Simulation summary

Task: estimate the r²SCAN on HSE06 geometries result for Au on Si's site next to interstitial H in diamond cubic Si (Fd-3m) (charge -1, spin 1/2, about C1 symmetry, nucleus: Si with 4 Si at 2.36 to 2.37 Å, 3.81 Å from the atom with the most spin).
Answer: net spin on the atom (in its Voronoi cell) 0.035 electrons